Computed values

PBEsol+SOC run on V2Se3 (space group R-3) finished: magnitude of the largest atomic orbital magnetic moment = 0.025 Bohr magnetons
PBEsol+SOC run on Ta₃MnFe₂ (space group P4/mmm) finished: magnitude of the largest atomic orbital magnetic moment = 0.041 Bohr magnetons
r²SCAN+SOC run on OsRuFe2P4 (space group Pm) finished: magnitude of the largest atomic orbital magnetic moment = 0.004 Bohr magnetons
r²SCAN+SOC run on Magnéli phase V₉O₁₇ finished: magnitude of the largest atomic orbital magnetic moment = 0.024 Bohr magnetons
r²SCAN+SOC run on VO (space group P-62m), on the lattice of TiO (remark: doubtful) finished: magnitude of the largest atomic orbital magnetic moment = 0.047 Bohr magnetons
AM05+U+SOC run on CsVCl₃ (space group P6₃/mmc), +1.5% isotropic strain within the (0001) plane finished: magnitude of the largest atomic orbital magnetic moment = 0.038 Bohr magnetons
r²SCAN+SOC run on Y₃TiN (space group Pm3̄m) finished: magnitude of the largest atomic orbital magnetic moment = 0.026 Bohr magnetons
PBEsol+SOC run on Ag₂Cu₂O₃ (space group I4₁/amd), under an applied pressure of 9 GPa finished: magnitude of the largest atomic orbital magnetic moment = 0.004 Bohr magnetons